DFT results

We ran PW91 on the (010) face of C54 TiSi2 in Fddd (8.3 Å thick film) and found that its computed E_gap is 0.00 eV. Experiment gives bulk TiSi2 (face-centred orthorhombic, Fddd) a band gap of 0 eV (a metal, no gap).
When PdNiGeSi in P21 is calculated with PBEsol, the density of states within about 0.2 eV of the Fermi energy is 0.300 states/eV per atom.
We ran PBE0+D3(BJ) on Hf3N2O3 in Cmcm and found that its computed width of the largest electronic gap close to EF is 5.337 eV and its computed highest occupied to lowest unoccupied eigenvalue gap is 5.337 eV.
We ran r2SCAN on a Ti-for-Nb substitution (next to 3 C and 3 N) in Nb5C2N3 in P-6m2 (5% Ti doping) and found that its density of states within about 0.4 eV of the Fermi energy is 0.436 states/eV per atom.
We ran r2SCAN on the (100) surface of VReSi4 in C2/m (11.5 Å film) and found that its density of states within about 0.2 eV of the Fermi energy is 0.435 states/eV per atom.
We ran PET-MAD-S 1.6 (machine-learned potential) on a neutral N vacancy defect (next to 4 Nb and 2 Ta) in TaNb3N4 in Cm (relative to the pure elements, supercell of 24 atoms) and found that its formation energy is 3.52 eV.
When In2Ga2PSb2As in P1 is calculated with PBE, the crystallographic density Dx is 5.189 g cm⁻³, the average nearest-neighbor distance is 2.543 Å, the lattice parameter along the a axis is 6.153 Å, the b is 6.155 Å, the lattice constant c is 7.433 Å and the average distance from As to its 4 nearest neighbors is 2.597 Å.
We ran r2SCAN on CaTe2 in Pa-3 and found that its computed E_gap is 2.05 eV.